When the (310) surface of A15 Nb3Os (Pm-3n) is calculated with r²SCAN, the electron work function is 4.06 eV.